Simulation summary

RuIrCo (#156) / PET-OMat-S (machine-learned potential) / minimum optical phonon frequency ω_min at the Γ point (imaginary modes negative) 65.34 1/cm